First-principles data

r²SCAN gives lutetium arsenate (LuAsO4) (I41/amd) a rigidity modulus of 68 GPa and a Young's modulus of 177 GPa.